First-principles data

formula, space group, case, functional, result
Ba2 Ni1 Zn1, R3m, -, r2SCAN meta-GGA, N(E) within ~0.2 eV of E_F 0.823 states/eV per atom; ⟨v_F⟩ 2.997 10⁵ m/s
Ag1 Au1 Cu2 Sn2, Cmcm, "(010) facet, t_film = 18.9 Å", HSE06 hybrid DFT, N(E) within ~0.2 eV of E_F 0.273 states/eV per atom
Fe3Sn, -, "(10-10) film, about 9 Å thick", r2SCAN meta-GGA, N(E) within ~0.2 eV of E_F 0.563 states/eV per atom; spin polarisation of the electronic states near the Fermi level -32.08 %; largest local spin magnetic moment μ_spin 2.782 Bohr magnetons
Pt1 Ru4, P63/mmc, -, DFT (PBEsol), N(E) within ~0.2 eV of E_F 0.939 states/eV per atom
Ba1 Mo3 Te3, P63/m, "(0001) facet, t_film = 9.1 Å", r2SCAN meta-GGA, N(E) within ~0.2 eV of E_F 0.386 states/eV per atom
LaYPdCu, F-43m, -, r2SCAN meta-GGA, N(E) within ~0.2 eV of E_F 0.728 states/eV per atom
α-FeSi2, -, "(101) facet, t_film = 4.8 Å", HSE06 hybrid DFT, N(E) within ~0.2 eV of E_F 0.245 states/eV per atom
Cu2Al, -, "(001) film, about 11 Å thick, with In for the outermost Al", HISS, N(E) within ~0.2 eV of E_F 0.269 states/eV per atom